Formula	Case	Method	Remark	Result
short-circuited CoSi$_{2}$(111)/GaN(0001)/CoSi$_{2}$(111) capacitor with a wurtzite film and Si-terminated electrodes	ferroelectric thickness 8 cation layers, mismatch strain applied to fluorite-phase CoSi$_{2}$, abrupt junctions, one domain	LDA on r2SCAN+rVV10 geometries	the same calculation in r2SCAN+rVV10 missed its lab check; an electrode reconstructed; a band edge is near the Fermi level in r2SCAN+rVV10, so carriers may spill into the film; includes any change in the interface's bonding	electron barrier with polarization pointing away from the electrode minus that with it pointing toward the electrode -0.82 eV
electron-impact ion-pair formation from gas-phase ReO$_{2}$Br giving ReOBr⁺ and O⁻	-	B2GP-PLYP-D3(BJ)//ωB97X-D3(BJ)	not checked against measurements	thermochemical threshold E$_{th}$(0 K) 14.55 eV
O₂Ge≡Ge• centre near the GeO$_{2}$/Ge(001) interface, model 2	1.1 Å into the amorphous GeO2 from interface 1, total charge 0, reaction: Ge• + HF → Ge-F + H	r²SCAN	one path at one site in one model; a route with other bond changes is lower; an end point may not be fully relaxed; more than one step, with one saddle converged; the path dips below its start; not checked against measurements	forward activation energy 1.68 eV
H interstitial near the Si$_{4}$O$_{5}$N$_{2}$–Si(001) interface	4.3 Å into the amorphous Si4O5N2 from interface 1, bonded to 1 N at charge +1, bonded to 1 Si at charge -1, Fermi level at the VBM of Si, against H2 molecules	HSE06	one site in one model; not checked against measurements	ΔE$_{f}$, charge state +1 0.62 eV; ΔE$_{f}$, charge state 0 2.36 eV; ΔE$_{f}$, charge state -1 1.93 eV